Calculations on In₃Al₂SbSe₆ (C2/m) with DFT (PBEsol) yield a volume of 24.2 Å³ per atom.
With DFT (r2SCAN), we obtain for LaAlS2 (Pm) a volume of 22.4 Å³ per atom.